DFT results

Calculations on an isolated pair of neutral He and Ni atoms (lowest electronic state found, spin-unrestricted) with scalar-relativistic r²SCAN yield an expectation value of the total spin-squared operator S² at r = 0.05 Å of 0.00, an expectation value of the total spin-squared operator S² at r = 0.07 Å of 0.00, an expectation value of the total spin-squared operator S² at r = 0.1 Å of 0.00, an expectation value of the total spin-squared operator S² at r = 0.125 Å of 0.00, an expectation value of the total spin-squared operator S² at r = 0.15 Å of 0.00 and an expectation value of the total spin-squared operator S² at r = 0.2 Å of 0.00. With r²SCAN on r²SCAN+rVV10 geometries, we obtain for the reaction Si-CH3 + HCl → Si-Cl + CH4 of one molecule with one Si-CH3 bond in amorphous carbon-doped silicon oxide (SiCOH) with a methyl/Si molar ratio of unity (represented by Si₂₂C₂₂O₃₃H₆₆) (arithmetic mean across 3 typical bonds) (remark: barely checked against measurements; the glass is a bond-switching model; probably about 0.2 eV too low, to judge by coupled cluster on molecules) a TS energy (relative to the isolated molecule and bare glass) of 1.85 eV and an energy barrier relative to the most stable pre-reaction complex at the bond of 2.10 eV. Calculations on an isolated neutral H–In atom pair (lowest-lying state found, central collision (b = 0), energy in the centre-of-mass frame) with scalar-relativistic Hartree-Fock (remark: not checked against measurements) yield a minimum internuclear distance at a collision energy of 1 eV of 1.297 Å, a minimum internuclear distance at a collision energy of 3 eV of 1.192 Å, a minimum internuclear distance at a collision energy of 10 eV of 0.995 Å, a minimum internuclear distance at a collision energy of 30 eV of 0.759 Å, a minimum internuclear distance at a collision energy of 100 eV of 0.523 Å and a minimum internuclear distance at a collision energy of 300 eV of 0.3529 Å. Calculations on an O atom (bonded to 2 Si at 1.64 Å with an angle of 134°; 3.1 Å from the defect's centre; 0.8 Å into the amorphous SiO2 from the Si/SiO2 interface at the channel's upper face) at interstitial H (charge -1; 2.2 Å into the amorphous SiO2 from the Si/SiO2 interface at the channel's upper face) in a stack of HfO2/SiO2 on Si(001) with hybrid DFT (HSE06) (remark: one small model of the interface; includes a wider rearrangement of the stack) yield a ground-state O partial charge from intrinsic atomic orbitals of -0.91 e. With r²SCAN+rVV10, we obtain for Sn(NMe2)4 adsorbed on amorphous InGaZnO4 with 6.9 OH per nm² (0.86 intact molecules per nm²) (remark: one small patch, and a learned potential made the glass; the surface is metastable, as it has a lower form; at best metastable, as a reacted form is lower in r2SCAN+rVV10) a surface preparation energy (distortion to the adsorption geometry) of 1.67 eV, an adsorbate deformation energy of 1.24 eV, an interaction term of the adsorption energy, with adsorbate and surface in their deformed geometries of -5.41 eV and a nonlocal dispersion contribution to the adsorption energy of -1.08 eV. Calculations on the reaction O-H* + SiHCl3 → O-SiHCl2* + HCl on amorphous Si₂N₂O (1.7 NH₂/nm², 3.4 OH/nm², 3.4 NH/nm²) (1.18 nm² supercell, gas pressure 10 Pa) with transition-state theory on r²SCAN+rVV10 (remark: this method missed its lab check on sticking probabilities; includes a surface proton's move; its edge-sharing tetrahedra may be unusually reactive; one patch of a glass that a learned potential made; the slab has a lower form) yield an Arrhenius activation energy of the reaction from the adsorbed state at 250 °C of 0.22 eV, a log10 of the prefactor of the reaction from the adsorbed state in s⁻¹ at 250 °C of 12.5 and a decadic logarithm of the rate coefficient in s⁻¹ for reaction out of the adsorbed state at 250 °C of 10.4. Calculations on Zn on Al's site in α-Al2O3 (R-3c) (charge +1, spin 1, about C3 symmetry, nucleus: Zn with 6 O at 1.93 to 2.08 Å, part of the defect, 2.08 Å from the atom with the most spin) with PBEsol on HSE06 geometries yield a ⁶⁷Zn electric quadrupole coupling e²qQ/h of 7.31 MHz and a Voronoi spin population of the atom of 0.209 electrons. With ωB97M-V/SMD//B3LYP-D4, we obtain for the aqueous cleavage of the Si-Ge bond of Si(GeH3)F2-GeH3 (a cluster model of SiGe) by F⁻ (3 further explicit waters, etchant at 1 mol/L, associative path) (remark: this method missed its lab check) a G_rel of the reactant complex (RC) at 25 °C, with the infinitely separated reactants set to zero of 30.6 kJ mol⁻¹, a Gibbs free energy of the first intermediate (adduct) relative to the separated reactants at 25 °C of -7.4 kJ mol⁻¹, a Gibbs free energy of TS2 (Si–Ge bond cleavage) relative to the separated reactants at 25 °C of 32.6 kJ mol⁻¹, a ΔG(separated reactants → Int2) at 25 °C, with the bond cleaved and a new substituent on the central atom of 23.8 kJ mol⁻¹, a G(Int3) − G(separated reactants) at 25 °C (Int3: bond cleaved, new group on the centre) of 16.3 kJ mol⁻¹ and a G(TS4) − G(separated reactants) at 25 °C (TS4 involving 2 H transfers) of 17.5 kJ mol⁻¹. Calculations on the gas-phase dissociation AlMe2(OEt) → AlMe2 + OEt with PBE0-D3(BJ)//ωB97X-D3(BJ) (remark: not checked against measurements; a structure keeps a stray imaginary mode) yield an energy required to break the bond at T = 0 K of 4.68 eV. With HSE06 on r²SCAN geometries, we obtain for germanium interstitial in amorphous Si₃N₄ (mean over the most stable site of each cell) (remark: not checked against measurements; a learned potential made the glass; the guest binds to a flaw of the glass in some cells) a (0/+2) level relative to the valence band maximum of 1.81 eV. With DFT (r2SCAN), we obtain for Ti incorporated on the Sn sublattice in rutile SnO₂ (charge 0, atom: Sn with 6 O at 2.05 to 2.09 Å, 3.2 Å from the defect) a Sn Bader charge q (ground state) of 2.57 e and a defect-induced change in the Bader charge on tin of -0.01 e. Calculations on the reaction Si-O + HF → Si-F + H-O of one molecule with one Si-O bond in amorphous phosphosilicate with a 1:8 phosphorus-to-silicon atom ratio (represented by Si₃₂P₄O₇₄) (one bond chosen for product stability, 1.63 Å long, coordination 4 O at the attacked Si and 2 Si at the leaving O, angle at that O 156°) with r²SCAN on r²SCAN+rVV10 geometries (remark: the same calculation in r2SCAN+rVV10 missed its lab check on reaction energies; the glass is a bond-switching model) yield an energy of the product minus that of the free molecule plus the empty glass of -0.83 eV. With hybrid DFT (HSE06), we obtain for a B interstitial defect in zinc-blende AlAs (atoms exchanged with reservoirs of the pure elements) (remark: a lower state may be missing; the guest may have taken a host atom's site; not checked against measurements) a formation energy E_f of the defect with charge +3 for a Fermi level at the top of the valence band of 2.42 eV. With r²SCAN+rVV10, we obtain for the reaction Si-H + H2O → Si-OH + H2 of one molecule with one Si-H bond in a-Si:H with C_H = 10 at.% (simulation cell: H₁₂Si₁₀₈) (arithmetic mean across 3 typical bonds) (remark: barely checked against measurements; a learned potential made the glass; some cells of the glass have a lower form; probably about 0.2 eV too low, to judge by coupled cluster on molecules) a TS energy (relative to the isolated molecule and bare glass) of 1.47 eV. Calculations on thermal atomic layer deposition of Mo on Mo(321) from MoOCl₄ and H₂O, with MoOCl₄ dosed first (doses: 10 Pa for 2 s then 100 Pa for 10 s, with 5 s purges) with a mean-field microkinetic model on RPBE//rev-vdW-DF2 (worse than guessing on published processes) (remark: this model missed its lab check; every site acts as a step edge in the model; saturation is unsure, as dense layers rebuild the surface; etching; that may be false, as this functional puts deposition too far uphill; etching may be this functional's error) yield a net GPC (Mo, 200 °C) of -1.4 atoms/nm², a net GPC (Mo, 300 °C) of -3.9 atoms/nm² and a net GPC (Mo, 400 °C) of -32000 atoms/nm². With rev-vdW-DF2, we obtain for the reaction SiH3CH3* → SiH2CH3* + H* on Si-terminated IrSi(011) (axes b < a < c) (remark: the saddle has no imaginary mode on a rigid slab; it probably has a faster way to split; the saddle is mainly another motion than the bond's breaking) a d(Si–H) at the transition state for the bond being cleaved of 1.52 Å, a net Bader charge of the adsorbate at the transition state of 0.05 e and a ZPVE correction to the forward barrier height of -0.01 eV. With PBE0-D3(BJ)//ωB97X-D3(BJ), we obtain for the SF₅ + Br⁻ channel of DEA to gaseous SF₅Br (remark: not checked against measurements) an E_th (thermochemical, 0 K) of -1.46 eV. Calculations on the reaction of HF(aq) with the low-k SiOCH model cluster Si(CH₃)₂(OH)-OSi(OH)₃ that cleaves the Si–O bond (3 added explicit waters, c(etchant) = 1 mol/L, along the associative path) with r²SCAN-D4/SMD//B3LYP-D4 (remark: this method missed its lab check; the change with temperature is unreliable) yield a per-bond log10 TST rate (rate in s⁻¹) for 1 M etchant at T = 80 °C of -0.2. With DFT (LDA), we obtain for wurtzite GaN with Mg on 8.33% of the cation sites and Hf on 8.33% of the cation sites ((0001) film at -2% biaxial strain, one quasi-random Ga40Mg4Hf4N48 cell) (remark: not checked against measurements) a stiffened longitudinal acoustic velocity along c of 7.53 km/s. Calculations on one HF molecule in amorphous SiO2 of low density (at one cell's lowest site, centred 2.7 Å from the nearest atom of the undisturbed glass, closest contact H to O 1.76 Å) with PBE0-D3(BJ) on r²SCAN+rVV10 geometries (remark: not checked against measurements; the glass is a bond-switching model) yield an energy of solution from the gas phase (negative if energetically favourable) of -0.38 eV. With scalar-relativistic MP2, we obtain for an isolated neutral Y–Tc atom pair (lowest-lying state found, central collision (b = 0), energy in the centre-of-mass frame) (remark: not checked against measurements; less sure, as one determinant describes the pair poorly; far from CCSD(T), as second order isn't enough) a minimum internuclear distance at a collision energy of 1 eV of 1.634 Å. Calculations on the surface reaction CH₃NH₂(a) → CH₂NH₂(a) + H(a) on the N termination of ε-TaN(10-11) with RPBE//rev-vdW-DF2 yield a barrier height from the adsorbed reactant to the transition state of 1.14 eV and an E_a,app (from the gas-phase reactant) of -0.11 eV. With scalar-relativistic r²SCAN, we obtain for an isolated pair of neutral B and Fe atoms (lowest electronic state found, head-on collision, by centre-of-mass energy) (remark: not checked against measurements) a minimum internuclear distance at a collision energy of 1 eV of 1.261 Å, a minimum internuclear distance at a collision energy of 3 eV of 1.189 Å, a minimum internuclear distance at a collision energy of 10 eV of 1.049 Å, a minimum internuclear distance at a collision energy of 30 eV of 0.879 Å, a minimum internuclear distance at a collision energy of 100 eV of 0.676 Å and a minimum internuclear distance at a collision energy of 300 eV of 0.4956 Å. Calculations on the reaction IrH(PF3)4(g) + 5 Al(CH3)3(g) + 13 H2(g) → IrAl(s) + 4 AlF3(g) + 15 CH4(g) + 4 PH3(g) with ωB97M-V with measured sublimation enthalpies and rev-vdW-DF2's formation energy of the solid (remark: this method missed its lab check) yield a reaction enthalpy ΔH at T = 298 K of -17.13 eV. Calculations on Ru on Mo's site in 2H-MoS2 (P63/mmc) with DD-RSH-CAM yield a d_min(Ru–S), q = 0 of 2.30 Å, an off-center distance of the Ru dopant, charge state 0 of 0.27 Å, a d_min(Ru–S), q = -1 of 2.31 Å and an off-center distance of the Ru dopant, charge state -1 of 0.28 Å. With TASK on r²SCAN+rVV10 geometries, we obtain for Nb-substituted 2H-MoSe₂ (P63/mmc, 4.17% of Mo replaced, N_Nb = 6.7×10²⁰ cm⁻³) (ordered uncharged dopants in a bulk layered crystal, r2SCAN+rVV10-optimized lattice of the undoped material, spin-orbit effects ignored) (remark: not checked against measurements; the sampled k-points may miss some valleys) an E_V − E_F of 0.263 eV and an E_C − E_F of 1.442 eV. Calculations on the elementary step Ru(cyclo[C(CHCH₃)CHCHCHCHCH])(CH₂CHCHCH₂)(ads) → Ru(CH₂CHCHCH₂)(ads) + cyclo[C(CHCH₃)CHCHCHCHCH](ads) on the Ru(10-11) surface with harmonic transition-state theory on r²SCAN+rVV10//rev-vdW-DF2 (remark: the same calculation in rev-vdW-DF2 missed its lab check on barriers; no saddle, and the path may rise further) yield a log10 k_b (s⁻¹ per site, unit coverages) at 300 °C of 8.4. Calculations on the CFBrI + I⁻ channel of DEA to gaseous CFBrI₂ with ωB97M-V//ωB97X-D3(BJ) (remark: not checked against measurements) yield an E_th (thermochemical, 0 K) of -1.13 eV. Calculations on an In atom (with a share of the trapped electrons; neighbours O at 2.10, 2.15 and 2.15 Å; nearest metal In at 2.74 Å; 2.76 Å from the defect) at interstitial H (charge -1; as a hydroxyl; nearest metals In at 2.6 Å, Zn at 2.6 Å, In at 2.7 Å, In at 2.8 Å and Zn at 2.9 Å) in amorphous 10:1:1 indium-gallium-zinc oxide with r²SCAN ΔSCF (remark: not checked against measurements; a learned potential made the glass; it may ionize in a larger cell; metals trap two of the electrons, and in HSE06 such forms are almost never as stable as charge +1; without the cell's charged background, about 0.2 eV higher per unit of positive charge) yield an In 3d core-level shift (CLS) from the mean In binding energy in the pristine film of -0.36 eV. With r²SCAN+rVV10, we obtain for WF₆ on aminated monoclinic HfO₂(001) bearing 3.8 nm⁻² bridging NH₂ and 3.8 nm⁻² bridging OH (0.95 intact molecules per nm²) (remark: the surface is metastable, as it has a lower form; at best metastable, as a reacted form is lower in r2SCAN+rVV10) a net Bader charge of the adsorbate of -0.44 e and a vacuum-level change caused by the adsorbate of 1.23 eV. Calculations on Nb₂Be₁₇ (R-3m) (r2SCAN-optimized geometry) with r²SCAN + Boltzmann transport with a constant mean free path (remark: this method missed its lab check) yield a Hall carrier concentration n_H at 295 K (from the magnitude of the mean R_H) of 2.10 ×10²² cm⁻³ and a Hall mobility μ_H at 295 K per nanometer of mean free path of 1.96 cm2/V·s. Calculations on Y₃Cu₄Ge₄ (Immm) (r2SCAN-optimized geometry with lattice parameters a < b < c) with LAK + Boltzmann transport with a constant mean free path (remark: the same calculation in r2SCAN missed its lab check; so anisotropic that a polycrystal's value can lie far from the mean) yield a normal Hall coefficient at 295 K (low field along a, negative for n-type conduction) of 5.22 ×10⁻¹⁰ m³/C, an ordinary Hall coefficient for B ∥ b and ω_cτ ≪ 1 at 295 K (R_H < 0 for electrons) of 7.58 ×10⁻¹⁰ m³/C, a R_H (ordinary, B → 0, B ∥ c, T = 295 K, negative if electron-like) of 12.2 ×10⁻¹⁰ m³/C and a low-field ordinary Hall constant at 295 K, averaged over field directions (positive if hole-like) of 8.33 ×10⁻¹⁰ m³/C.